Calculated properties

The (010) face of NaC (space group No. 71) (slab thickness = 16.2 Å) was studied in hybrid DFT (HSE06), where its calculated smallest valence-to-conduction band gap at the same k-point equals 4.406 eV.
The (100) face of Ag2Te2Se (space group No. 12) (slab thickness = 10.4 Å) was studied in DFT (r2SCAN), where its E_vac − E_F equals 5.18 eV.
Within PET-MAD-S 1.6 (machine-learned potential), molybdenum substituting for vanadium (12-fold site) in V5Sb4 (space group No. 87) (substituted fraction x = 1/15) is found to have a substitutional energy of 0.14 eV.
In3Ga3S2Te4 (space group No. 8) was studied in rVV10, where its K_0 equals 24 GPa.
Mn2Te3 (space group No. 193) was studied in HLE17, where its DOS within ~0.2 eV of E_F equals 0.458 states/eV per atom, its DOS spin polarization near E_F equals 27.40 % and its highest spin moment of any atom equals 3.956 μB.
WSSe (space group No. 6) was studied in HSE06+D3(BJ), where its electron band mass equals 0.50 m₀.
Within hybrid DFT (HSE06), the (010) surface of MgVO3 (space group Cmcm) (10.1 Å film) is found to have a magnetic moment per atom of 0.20 μB/atom.
YGa2AlN4 (space group No. 25) was studied in DFT (PBEsol), where its median energy of optical transitions equals 6.166 eV.
Within hybrid DFT (HSE06), Mg2AlNb6C3 (space group Cm) is found to have a K_0 of 154 GPa.
Ga5N2P3 (space group No. 44) was studied in hybrid DFT (HSE06), where its formation energy from the elements equals -0.34 eV per atom.
Within hybrid DFT (HSE06), FrCsH2O2 (space group No. 8) is found to have a calculated band gap E_g of 4.68 eV.
The (100) face of Fe3N2 (space group No. 62) (slab thickness = 11.4 Å) was studied in DFT (PBEsol) (remark: doubtful), where its specific surface energy equals 1.14 J m⁻².